* WCrSb2Cl2 (P-6m2): LDA (VWN) D(E) averaged from about 0.2 eV below to about 0.2 eV above E_F 0.884 states/eV per atom, spin polarisation near the Fermi level 50.82 %, highest spin magnetic moment among all atomic sites 3.515 μ_B